Computed values

Nb (space group Im-3m), iron replacing niobium at the pure edge (1/2)⟨111⟩ dislocation, b = 1/2⟨111⟩, line direction ⟨112⟩, slip plane (110), defect spacing of 8.0 Å along the line by GGA-PBEsol => Fe nearest-neighbour distance in bulk 2.74 angstrom, Lowdin charge of Fe, bulk 0.34 e
GaSb (space group F-43m), Fe on Ga's site at the Ga core of the 90° Shockley partial, Burgers vector 1/6⟨112⟩, line along ⟨110⟩, glide plane (111), core structure: glide set, with the double-period reconstruction, one defect per 17.3 Å of line by r²SCAN => nearest-neighbor distance of Fe in bulk, q = -1 2.61 angstrom, Löwdin atomic charge on Fe in the bulk (q = -1) 0.85 e, local magnetic moment of Fe in the bulk host, charge state -1 (Hirshfeld partitioning) 3.32 μ_B
C1 Si1 (space group F-43m), substitutional Fe on the Si site at the Si core of a Lomer dislocation, Burgers vector 1/2⟨110⟩, line along ⟨110⟩, glide plane (001), core structure: 5/7 ring, one defect per 12.3 Å of line by r²SCAN (remark: the crystal between the cell's cores is strongly sheared) => nearest-neighbor distance of Fe in bulk, q = -1 2.00 angstrom, Löwdin atomic charge on Fe in the bulk (q = -1) 1.36 e, local magnetic moment of Fe in the bulk host, charge state -1 (Hirshfeld partitioning) 3.64 μ_B